Formula & System & Theory & Remark & E$_{TS}$ relative to the separated reactants [eV] & Barrier height measured from the adsorbed state [eV] & ΔE$_{TS}$, inhibited minus uninhibited surface, each at its best site [eV] & Reaction energy from the separated reactants to the adsorbed products [eV] \\
\hline
W (110), bare & reaction MoCl5 → MoCl4* + Cl* at a full inhibitor layer of thiophene (bound by thiophene → C4H4S*; 2.7 per nm²), less one molecule per cell,, 1.48 nm² cell & rev-vdW-DF2//r2SCAN+rVV10 & not checked against measurements & -4.03 & 0.00 & 2.11 & -5.22 \\